Q: What does HSE06@PBE give for monoclinic Li2LuBiS4 [C2/m, #12]?
A: The theoretical minimum direct band gap is 3.123 eV.

Q: What does PET-OMAD-S (machine-learned potential) give for tetragonal Nb2Cr2CN [P4mm, #99] (-1.5% [100] uniaxial strain)?
A: The average volume per atom is 11.1 Å³ per atom.

Task: estimate the PBEsol result for a sheet of ZrSeTe (+2% uniaxial strain in its plane, at right angles to a shortest lattice vector).
Answer: average nearest-neighbor distance 2.736 Å, thickness t measured between outermost atomic centres 3.353 Å, shortest bond length from Te to its first coordination sphere 2.896 Å, first-shell Te bond distance (max.) 2.915 Å and resulting in-plane strain in the transverse direction -0.424 %

Q: What does PBE give for ferroelectric lithium tantalate ((0001)-plane biaxial strain: +3.6%, cell clamped out of plane)?
A: The average nearest-neighbor distance is 1.996 Å, the shortest bond length from Li to its first coordination sphere is 2.249 Å and the first-shell Li bond distance (max.) is 2.293 Å.

Task: estimate the r2SCAN result for tetragonal Ge2TeS [P4/mmm, #123].
Answer: formation energy per atom 0.03 eV/atom

Task: estimate the r2SCAN result for hexagonal Co2Au [P63/mmc, #194] (at 6 GPa).
Answer: magnetization M 1.26 μB/atom

Q: What does PBE give for tetragonal Cs2LiAlI6 [P4/mmm, #123]?
A: The a-axis lattice constant is 5.882 Å, the cell parameter along the c axis is 12.12 Å, the crystal density is 4.201 g/cm³ and the average nearest-neighbor distance is 3.056 Å.

Q: What does revTPSS give for tetragonal Mg3Cu2O4Cl2 [I4/mmm, #139] (at 3 GPa)?
A: The D(E) averaged from about 0.4 eV below to about 0.4 eV above E_F is 0.143 states/eV per atom.

Q: What does PBEsol give for Li4BaMgSi2 [Pmm2] (-3.6% biaxial strain in the (100) plane, other dimensions held)?
A: The theoretical band-gap energy is 0.00 eV.

Q: What does PET-OMat-S (machine-learned potential) give for tetragonal Zr2Nb3N5 [I4/mmm, #139]?
A: The C44 is 60.14 GPa, the ν_H is 0.331, the longitudinal sound speed in the polycrystalline material is 7.227 km s⁻¹, the aggregate shear-wave velocity V_S is 3.636 km s⁻¹ and the θ_D from the mean sound velocity is 537.7 K.

Q: What does LDA give for A15 V3Pb (-1.6% [111] uniaxial strain)?
A: The D(E) averaged from about 0.2 eV below to about 0.2 eV above E_F is 1.316 states/eV per atom, the E_strained − E_unstrained is 0.537 meV atom⁻¹ and the uniaxial tensile stress (negative in compression) is -1.020 GPa.

Q: What does HSE06@PBE give for Mg2SiO4 [P-3m1] (+1% uniaxial strain along [0001])?
A: The theoretical band-gap energy is 6.53 eV.
In the lab, unstrained Mg2SiO4 (forsterite, Pnma) shows a band gap of 8.4 eV (single crystal).